First-principles data

When AgAcSO6 (space group P312) is calculated with r2SCAN meta-GGA, the R(589 nm) is 44.32 %, the refractive index at 589 nm is 0.898, the extinction coefficient at 589 nm is 1.688, the refractive index at 193 nm is 1.877 and the extinction coefficient at 193 nm is 0.290.
When SnCdAg2Te4 (space group I-42m) (uniaxial [001] strain of +1%) is calculated with DFT (PBEsol), the R(589 nm) is 30.51 %, the refractive index at 589 nm is 3.234, the extinction coefficient at 589 nm is 0.830, the refractive index at 193 nm is 1.204 and the extinction coefficient at 193 nm is 2.011.